First-principles data

We ran PBEsol on r²SCAN+rVV10 geometries on KNbO3 with the perovskite structure ((111) film at 0% biaxial strain, space group Cm, pseudocubic axes a ≤ b ≤ c) (remark: not checked against measurements; functionals give different space groups) and found that its average Born effective charge of K along the a axis is 1.16 e, its mean Born effective charge Z*bb of K is 1.17 e, its mean Born effective charge Z*cc of K is 1.17 e, its average Born effective charge of Nb along the a axis is 8.13 e, its mean Born effective charge Z*bb of Nb is 7.92 e and its mean Born effective charge Z*cc of Nb is 7.92 e.